A two-dimensional crystal of Hf4P2Se3SCl2 was studied in r2SCAN+rVV10 (remark: doubtful: it includes the strain energy of another functional's geometry), where its mixing enthalpy ΔH_mix with respect to Hf2PS2Cl and Hf2PSe2Cl in the same 2D structure equals 2.684 meV per atom.

Arsenic incorporated on the selenium sublattice (AsSe) in 2H-tungsten diselenide (1/16 substitution) was studied in PBE+D3(BJ), where its substitutional energy equals 1.52 eV.

Within MACE-MPA-0+D3(BJ) (machine-learned potential), orthorhombic lithium magnesium nitride (0 0 1) (film thickness 7.5 Å) is found to have a surface energy σ of 2.25 J m⁻².

A two-dimensional crystal of WHfSe4 (Cm) (N = 2 layers) was studied in optB88-vdW, where its electron work function equals 5.81 eV.

The (100) surface of PtNi5 (C2/m) (12.2 Å film) was studied in PBEsol, where its density of states within about 0.2 eV of the Fermi energy equals 1.693 states/eV per atom, its spin polarisation near the Fermi level equals -77.05 % and its max. atomic spin moment ms equals 0.823 μ_B.

In4Sb3As (P-43m) was studied in PET-OMAD-S (machine-learned potential), where its max. Γ phonon freq. (computed cell) equals 193.0 cm^-1 and its energy of mixing ΔE_mix (reference states: InSb and InAs, both in space group F-43m) equals 11.65 meV per atom.

Gallium incorporated on the zinc sublattice (GaZn) (site 1 of 3) in Zn3InAlO6 (R3m) (1/12 substitution) was studied in r2SCAN, where its cell parameter a equals 3.255 Å, its length of lattice vector c equals 41.37 Å, its ⟨d⟩ from the doped site to its 4 NNs equals 1.887 Å and its change in average atomic volume equals 0.589 %.

Within HSE06, GaAl2As2Sb (0 1 0) (Cm) (film thickness 8.4 Å) is found to have a VBM depth below vacuum of 5.52 eV.

CaGaGeH (11-20) (P3m1) (film thickness 6.2 Å) was studied in PBE, where its height difference between the highest and lowest nuclei in the film equals 5.953 Å and its minimum distance between any two atoms equals 1.698 Å.

Al2PAs (R3m) was studied in LDA, where its theoretical max. energy gap near EF equals 1.305 eV and its theoretical E_LUMO − E_HOMO equals 1.305 eV.

Cd4Se3S (Pm-3m) was studied in PBE, where its average volume per atom equals 23.0 Å3/atom.

rock-salt lead sulfide (1 1 0) (film thickness 14.6 Å) was studied in r2SCAN (remark: doubtful: it includes the strain energy of another functional's geometry), where its surface energy σ equals 0.50 J m⁻².

A (0001) thin film of Si3N4 (silicon nitride) (t ≈ 7 Å, outermost N atoms replaced with Sb) was studied in HSE06@PBE, where its conduction band minimum below the vacuum level equals 3.37 eV.

Phosphorus incorporated on the carbon sublattice (PC) in LiC (Immm) (1/16 substitution) was studied in r2SCAN, where its substitutional energy equals 1.67 eV.

Within PBE, boron incorporated on the carbon sublattice (BC) in TiNbInC (P-6m2) (1/8 substitution) is found to have a density of states within about 0.4 eV of the Fermi energy of 0.404 states/eV per atom.

Within PW91+SOC, SnSi2 (1 1 0) (I4/mmm) (film thickness 7.1 Å) (remark: doubtful: the k-mesh, or the interpolation on it, may be too coarse) is found to have a density of states within about 0.2 eV of the Fermi energy of 0.438 states/eV per atom.

Within PBEsol, the (010) surface of GaAlAsP (Cm) (17.7 Å film) is found to have a surface energy σ of 0.85 J m⁻².

The (110) surface of CdO (Fm-3m) (10.0 Å film) was studied in PBE+D3, where its electron work function equals 4.86 eV.

Within r2SCAN+D3(BJ), a neutral Ge vacancy (site 1 of 2) in a sheet of GeAsSe (24-atom cell) is found to have a conduction band minimum below the vacuum level of 4.34 eV.

Within PET-OMat-S (machine-learned potential), germanium incorporated on the silicon sublattice (GeSi) in MgSiTe3 (R3m) (1/7 substitution) (remark: doubtful: it includes the strain energy of another functional's geometry) is found to have a substitutional energy of -0.19 eV.

Within HSE06, BiSbAsPO10 (P1) (remark: doubtful: it includes the strain energy of another functional's geometry) is found to have an energy of mixing ΔE_mix (reference states: BiSbAs2O10 and BiSbP2O10, both in space group P-1) of 6.981 meV per atom.

Ga2AlAs3 (Imm2) was studied in HSE06@PBE, where its theoretical direct band gap equals 1.619 eV.

A neutral vacancy on the sulfur sublattice (VS) (site 3 of 3) in TaMoS3Se (P3m1) (24 atoms per supercell, pure elements as reference) was studied in vdW-DF (remark: doubtful: it includes the strain energy of another functional's geometry), where its E_form equals 2.69 eV.

Silicon incorporated on the scandium sublattice (SiSc) in ScAl2N3 (P63mc) (1/6 substitution) was studied in PBEsol (remark: doubtful: the moment doesn't fit the electron count, so bands are partly filled on this k-mesh), where its total spin magnetic moment of the cell equals 0.840 μ_B and its max. atomic spin moment ms equals 0.125 μ_B.

Mg2SnGeN4 (Pc) was studied in PET-OMat-S (machine-learned potential), where its average volume per atom equals 13.2 Å3/atom.

A two-dimensional crystal of HfSSe (P3m1) (1 monolayer) was studied in HSE06 (remark: doubtful), where its conduction band minimum below the vacuum level equals 4.75 eV.

In the lab, bulk PbTe (rocksalt, Fm-3m) shows a smallest direct gap of 0.32 eV (300 K). rock-salt lead telluride (0 0 1) (Fm-3m) (film thickness 9.6 Å) was studied in PBEsol, where its theoretical direct band gap equals 0.777 eV.

A neutral vacancy on the selenium sublattice (VSe) (site 2 of 4) in InGa3Se4 (P3m1) (32-atom supercell) was studied in PBE+D3, where its theoretical max. energy gap near EF equals 0.337 eV and its theoretical E_LUMO − E_HOMO equals 0.264 eV.

Within rev-vdW-DF2, neutral hydrogen in an interstitial position (H_i) in HfZrGeSnO8 (I-4) (24 atoms per supercell, pure elements as reference) (remark: doubtful: it includes the strain energy of another functional's geometry) is found to have an E_form of 2.87 eV.

Within LDA, C38-type manganese aluminum germanide (1 0 0) (film thickness 5.8 Å) (remark: doubtful: it includes the strain energy of another functional's geometry) is found to have a surface energy σ of 1.90 J m⁻².

Copper incorporated on the zinc sublattice (CuZn) (site 1 of 4) in MgZn2O3 (P3m1) (1/12 substitution) was studied in PBEsol0, where its theoretical E_LUMO − E_HOMO equals 2.982 eV, its total spin magnetic moment of the cell equals 1 μ_B and its max. atomic spin moment ms equals 0.782 μ_B.

Beryllium incorporated on the aluminum sublattice (BeAl) in Ga2AlSb3 (P3m1) (1/4 substitution) was studied in SevenNet-l3i5 (machine-learned potential), where its substitutional energy equals 0.52 eV.